cubic Ta4C3O in #221 by TM (remark: doubtful: the cell and its end members may not have kept one structure) -> mixing energy relative to TaC and TaO in the Fm-3m structure -44.45 meV/atom